{"compound": "CoSbSe", "space_group": "Pbca", "method": "r²SCAN", "calculated density [g/cm^3]": 7.85, "energy relative to competing phases [meV per atom]": 8, "crystal binding energy relative to isolated atoms [eV/atom]": 3.56, "measured": "CoSbSe (marcasite type, Pnnm): density = 7.68 g/cm³ (298 K, X-ray density)"}